Simulation summary

Crystal	System	Functional	Remark	E(neutral) − E(anion) at the anion's equilibrium geometry [eV]
gaseous Co(NH2)(chd)	name: amido(1,3-cyclohexadiene)cobalt	CCSD(T)//ωB97X-D3(BJ)	not checked against measurements; a ground state's spin is unsure	1.41